- a-In–Ga–Zn–O with cation ratio In:Ga:Zn = 2:1:2, In atom (bonded to 6 O; 3.66 Å from the defect) at an O vacancy holding one H (charge +1; as H on metal; the missing O was bonded to 1 Ga and 3 Zn; nearest metals Zn at 2.0 Å, Zn at 2.2 Å, Ga at 2.3 Å, Zn at 2.7 Å and Zn at 3.3 Å): r2SCAN (remark: not checked against measurements; a learned potential made the glass; without the cell's charged background, about 0.2 eV higher per unit of positive charge; with the core hole its sign may differ) ΔE_B(In 1s, initial state) with respect to the pristine-film In average -0.39 eV, In 1s binding energy shift in the initial-state approximation, relative to the same atom without the defect -0.01 eV
- CH3 adsorbed on Si-terminated tetragonal MoSi2(112) precovered with 8.1 Cl per nm², 1.24 nm² cell: r2SCAN+rVV10//rev-vdW-DF2 (remark: the same calculation in rev-vdW-DF2 missed its lab check on clean surfaces; the surface itself rearranges; the layer rearranges into a higher form than its reference, and a lower one may exist; the layer has a lower arrangement that the search missed; may include a further rebuilding of the surface) adsorption energy (negative values indicate binding) -1.58 eV, coverage-induced change in adsorption energy from the clean surface (positive if weaker) 1.22 eV